Simulation summary

compound	space group	functional	remark	E_mix (ref. Ti₃MoRu₂ and Si₃MoRu₂, both P4/mmm) [meV/atom]
tetragonal Ti₅SiMo₂Ru₄	I4/mmm, No. 139	rVV10	doubtful: it includes the strain energy of another functional's geometry	-31.51